First-principles data

vacuum-separated ZrO2 (010) slab containing 8 cation layers and constructed from the monoclinic structure (space group P21/c), pristine surface by r2SCAN+rVV10 (remark: not checked against measurements) => polar displacement of the cations relative to the anions in the film's middle (in-plane magnitude) 0.026 Å, polar displacement of the cations relative to the anions in the film's middle (out-of-plane magnitude) 0.000 Å